Computed values

[r²SCAN] Ca3PdIn3Ge2 (P-62m): density of electronic states g(E) within roughly 0.2 eV on either side of the Fermi level = 0.246 states/eV per atom
[r²SCAN] CoNi2 (P-3m1): density of electronic states g(E) within roughly 0.2 eV on either side of the Fermi level = 1.007 states/eV per atom, average Fermi velocity = 3.583 10⁵ m/s, spin polarization near the Fermi level = -73.03 %, largest local magnetic moment (spin contribution) = 1.897 μB
[HISS] IrPdCuGa (F-43m), (110) surface, 4.2 Å film: density of electronic states g(E) within roughly 0.2 eV on either side of the Fermi level = 0.303 states/eV per atom
[HSE06] Mn2Ge, (10-10) film, approx. thickness 14 Å, Fe instead of the outermost Mn: density of electronic states g(E) within roughly 0.2 eV on either side of the Fermi level = 0.334 states/eV per atom, spin polarization near the Fermi level = -22.83 %, largest local magnetic moment (spin contribution) = 3.777 μB
[HSE06] MgTi2Pt2 (P4/mbm), (100) slab, 7.5-Å-thick slab: density of electronic states g(E) within roughly 0.2 eV on either side of the Fermi level = 0.574 states/eV per atom
[HSE06] Ba2Pt6GeAs (R-3m): density of electronic states g(E) within roughly 0.2 eV on either side of the Fermi level = 0.346 states/eV per atom
[HSE06] CaMnIrGe2 (I-4m2), (100) slab, 8.0-Å-thick slab: density of electronic states g(E) within roughly 0.2 eV on either side of the Fermi level = 0.346 states/eV per atom, spin polarization near the Fermi level = 23.90 %, largest local magnetic moment (spin contribution) = 4.031 μB
[TASK] NiCu4Al5 (P4/mmm): density of electronic states g(E) within roughly 0.2 eV on either side of the Fermi level = 0.194 states/eV per atom